First-principles data

clean a-HfO<sub>2</sub> slab, surface O atom (bonded to H and 2 Hf; donating an H bond to O; 0.5 Å below the adsorbate-free surface's top heavy atom) beside reacted acetic acid (split into C2H3O2 (on Hf) and H (on O)), coverage 0.84 per nm² by PBEsol ΔSCF on r2SCAN+rVV10 geometries (remark: its lab check passed, but had no case like this; one small patch, and a learned potential made the glass; other products may be lower) → BE(O 1s) relative to E<sub>vac</sub> of the surface prior to adsorption (single-line experimental calibration) 536.45 eV, E<sub>B</sub>(O 1s) − E<sub>B</sub>(substrate O 1s) 0.68 eV
OH-terminated α-cristobalite SiO<sub>2</sub>(101) bearing 4.9 single Si–OH groups per square nanometer, O atom (in CoHO2; bonded to O and Co; accepting an H bond from O) of the adsorbed product of the step O-Co(C5H5)* + H2O2 → O-Co(OOH)* + CpH (earlier: CoCp2 binds at O-H and loses Cp as CpH), coverage 0.61 per nm² by HSE06 ΔSCF on r2SCAN+rVV10 geometries (remark: its lab check passed, but had no case like this; the product may have lower forms) → BE(O 1s) relative to E<sub>vac</sub> of the surface prior to adsorption (single-line experimental calibration) 537.84 eV, E<sub>B</sub>(O 1s) − E<sub>B</sub>(substrate O 1s) -0.11 eV